Calculated properties

At the HSE level, AgLaTe2 (P212121) shows a calculated band-gap energy of 1.67 eV. According to rVV10, CuC2NH2Br (P-1) (remark: without LO-TO splitting) has a top zone-centre optical mode of 3109 1/cm. According to PBEsol+DMFT, Hf2V3Ag (R-3m) has a calculated band-gap energy of 0.00 eV. At the PET-OMat-S (machine-learned potential) level, gamma-GeN4Si2 (at 5 GPa) shows a direction-averaged lattice contribution to the thermal conductivity at 300 K of 84.93 W/mK and an orientation-averaged phonon thermal conductivity at 300 K for isotopically pure material of 93.89 W/mK. At the LDA level, CoPt2NiSi2 (R3m) shows an atomic volume of 13.2 Å³ per atom. At the PET-MAD-S 1.6 (machine-learned potential) level, Cu4Rh (I4/mmm) shows a G_Hill of 54.62 GPa, a Hill Young's modulus EH of 146.2 GPa, an elastic constant C11 of 236.6 GPa, an elastic constant C12 of 86.10 GPa, an elastic constant C13 of 139.8 GPa and an elastic constant C33 of 161.9 GPa. According to GGA-PBEsol, Mg2O3Zn (P-6m2) has a minimum optical phonon frequency ω_min at the Γ point (imaginary modes negative) of 105.0 1/cm, a direction-averaged lattice contribution to the thermal conductivity at 300 K of 25.09 W/mK, a κph(300 K) perpendicular to the c axis of 23.28 W/mK, a c-axis phonon thermal conductivity κph at T = 300 K of 28.71 W/mK and an orientation-averaged phonon thermal conductivity at 300 K for isotopically pure material of 25.91 W/mK. At the GGA-PBEsol level, Al2N4ScY (P2/m) (remark: doubtful) shows a static relative permittivity of 37.3. According to r²SCAN, HfNi3 (Pm-3m) has a ⟨vF⟩ of 2.055 10⁵ m/s. At the PET-OMat-S+D3(BJ) (machine-learned potential) level, BiIn4P3 (P-43m) shows an atomic volume of 28.5 Å³ per atom. According to LDA, ordered Sc0.125Ga0.375Al0.5N (P3m1) has a calculated minimum direct band gap of 3.129 eV. At the BEEF-vdW level, L12 Ni3Ti (remark: without LO-TO splitting) shows a top zone-centre optical mode of 266 1/cm.